DFT results

Compound  Symmetry  System  Functional  Remark  Result
adsorbed Si2H6 on Si-terminated Mo3Si(110)  -  -  optB88-vdW//rev-vdW-DF2  the same calculation in rev-vdW-DF2 missed its lab check; an adsorbate has partly split  adsorption energy (negative if bound) -1.53 eV; formation energy (against SiH4(g) and H2(g)) -1.40 eV
Ru(0001)-(2×2) with 0.25 ML of O in hcp sites  -  Ta atom (bonded to 5 N) of intact adsorbed Ta(NMe2)5, at a coverage of 0.99/nm²  r2SCAN+rVV10  -  shortest bond length Ta-N 1.98 Å; longest bond length Ta-N 2.06 Å; height above the adsorbate-free surface's top heavy atom 3.3 Å
freestanding (110)-oriented tetragonal HfO2 (P42/nmc) thin film with a thickness of 3 cation layers  -  pristine surface, indexed using lattice parameters 3.6, 3.6 and 5.2 Å  PBEsol on r2SCAN+rVV10 geometries  not checked against measurements; the film left that phase as it relaxed, and what it became depends on the search  excess energy per surface area (mean of both faces, relative to the crystal) 1.355 J/m²; energy relative to the bulk monoclinic (P21/c) phase 867.9 meV per cation; magnitude of the difference between its faces' vacuum levels 0.01 eV
LuSi  Cmcm  interstitial N  DFT-r2SCAN  -  relaxation volume (192-site supercell) 5.1 Å³; distance from the defect atom to the nearest Si atom 1.95 Å; Bader charge of the N defect atom -1.92 e
amorphous hydrogenated silicon carbide (a-SiC:H) containing 42 at.% hydrogen (Si40C44H60 model)  -  reaction Si-C + H2 → Si-H + H-C of one molecule with one Si-C bond, at one 2.1 Å bond picked for a low product, with the attacked Si bonded to 4 C, and the leaving C to 4 Si at angles of 98°, 109° and 128° to the bond  r2SCAN+rVV10  this method missed its lab check on reaction energies; the glass is a bond-switching model  reaction energy (from the free gas and the empty glass, negative if favourable) -0.84 eV
bimolecular gas-phase exchange SiH2I2 + SiH3N(CH3)2 → SiHI2N(CH3)2 + SiH4  -  -  transition-state theory with Eckart tunneling on CCSD(T)//ωB97X-D3(BJ)  not checked against measurements; part of the path wasn't followed, so the barrier may be higher; its basis overbinds saddles with such heavy atoms, so the barrier is probably too low  log10 of the rate constant in cm³ molecule⁻¹ s⁻¹ (100 °C, high-pressure limit) -26.5; log10 of the rate constant in cm³ molecule⁻¹ s⁻¹ (200 °C, high-pressure limit) -24.3; log10 of the rate constant in cm³ molecule⁻¹ s⁻¹ (300 °C, high-pressure limit) -22.8; log10 of the rate constant in cm³ molecule⁻¹ s⁻¹ (400 °C, high-pressure limit) -21.8
the gas-phase dissociation RhH(OAc)2⁺ → Rh(OAc)2 + H⁺  -  -  ωB97M-V//ωB97X-D3(BJ)  not checked against measurements  dissociation energy at 0 K 6.97 eV
H/Si(100)-(2×1) (1 H per dimer atom) vs a-SiO2 (OH density 4.1 nm⁻²)  -  initial uptake of SnCl4 with no inhibitor, p_precursor = 10 Pa  transition-state theory on optB88-vdW//r2SCAN+rVV10 (no better than guessing on published processes)  r2SCAN+rVV10 missed its lab check on sticking probabilities; first steps on ideal surfaces, not a film's selectivity; one patch of a glass that a learned potential made; the limits are for a further step that takes 1 s or no time; the slab has a lower form; this approach missed its lab check on selectivity; uptake on H-terminated Si may be too low; uptake on SiO2 may be too low  lower limit of log10 of the uptake rate on H-terminated Si over that on SiO2 (250 °C) -6.4; lower limit of log10 of the uptake rate on H-terminated Si over that on SiO2 (400 °C) -5.0; lower limit of log10 of the uptake rate on H-terminated Si over that on SiO2 (550 °C) -6.0; upper limit of log10 of the uptake rate on H-terminated Si over that on SiO2 (250 °C) -4.2; upper limit of log10 of the uptake rate on H-terminated Si over that on SiO2 (400 °C) -3.1; upper limit of log10 of the uptake rate on H-terminated Si over that on SiO2 (550 °C) -2.4
Mo(110) with adsorbed SiH2 and no other surface species or termination layer  -  molecular adsorption, coverage 0.89 nm⁻²  r2SCAN+rVV10  this method missed its lab check; at best metastable, as a reacted form is lower in r2SCAN+rVV10  adsorption energy (negative if bound) -4.84 eV
AlCl3 adsorbed on fluorinated anatase TiO2(101), with 5.2 terminal F and 5.2 bridging F per nm²  -  coverage 0.86 per nm², intact  RPBE-D3//r2SCAN+rVV10  not checked against measurements  adsorption energy (against half a free Al2Cl6 molecule) -0.20 eV
Ti at the Cu(111)/TaN(0001) coincidence interface with Ta-terminated WC-type TaN  -  solute at an Cu site, 1.1 Å from the interface plane, 0.66 nm² of interface per solute atom, matching 4:3 surface unit cells, rotated 30°, TaN at -0.6% and -0.6% strain  DFT-r2SCAN  not checked against measurements; an idealized interface, with no sites tried inside the TaN  segregation energy from a substitutional site in bulk Cu (negative if bound) 0.02 eV
gaseous CHF2OCH3  -  name: difluoromethyl methyl ether  binary-encounter-Bethe (BEB) theory on Hartree-Fock orbitals with an ωB97M-V threshold  not checked against measurements  total electron-impact ionization cross section at 100 eV 7.64 Å²; total electron-impact ionization cross section at 200 eV 6.81 Å²; total electron-impact ionization cross section at 500 eV 4.38 Å²; total electron-impact ionization cross section at 1000 eV 2.76 Å²